DFT results

HSE06 predicts that C on Si's site with added F near the interface of nitrided SiO2 on the polar faces of 4H-SiC (3.2 Å deep on the 4H-SiC side of interface 1, nitrided SiO2/Si-face 4H-SiC(0001)) (remark: one site in one model) has a total spin magnetisation in charge state -1 of 0.00 μ_B.